Simulation summary

InSn4 (space group No. 65), 119Sn Mössbauer parameters
functional: r2SCAN
average Mössbauer isomer shift (IS) referenced to CaSnO3 or SnO2: 2.55 mm/s